First-principles data

DFT (r2SCAN) predicts that C54 TiSi2 in Fddd has a ratio of the two largest principal plasma energies (smaller/larger) of 0.99, a planar-surface α_s of 46 %, a visible light transmission (VLT) at 10 nm film thickness of 23 %, a negative of the ratio of the real to the imaginary part of the permittivity at 633 nm of 0.00, a reflectance (633 nm) of 49 % and a polarised reflectance contrast ΔR at 633 nm of 1 points.
DFT (r2SCAN) gives SmPtGe2 in Immm a ratio of the two largest principal plasma energies (smaller/larger) of 0.86, a planar-surface α_s of 49 %, a visible light transmission (VLT) at 10 nm film thickness of 25 %, a negative of the ratio of the real to the imaginary part of the permittivity at 633 nm of 0.00, a reflectance (633 nm) of 49 % and a polarised reflectance contrast ΔR at 633 nm of 12 points.
DFT (r2SCAN) gives tetragonal Ti10HgPbSb4 in I422, No. 97 a ratio of the two largest principal plasma energies (smaller/larger) of 0.39, a planar-surface α_s of 48 %, a visible light transmission (VLT) at 200 nm film thickness of 0.00 %, a negative of the ratio of the real to the imaginary part of the permittivity at 555 nm of 0.00, a reflectance (555 nm) of 42 % and a polarised reflectance contrast ΔR at 555 nm of 0 points.
r²SCAN+rVV10 predicts that Pt2SnBi3 in P21 has a ratio of the two largest principal plasma energies (smaller/larger) of 0.99, a planar-surface α_s of 36 %, a visible light transmission (VLT) at 200 nm film thickness of 0.00 %, a negative of the ratio of the real to the imaginary part of the permittivity at 555 nm of 0.21, a reflectance (555 nm) of 64 % and a polarised reflectance contrast ΔR at 555 nm of 1 points.